Calculated properties

Pb2ZrTiO6 (P4mm, tetragonal) was studied in PBEsol, where its total energy with respect to the I4mm structure equals -7.55 meV per atom.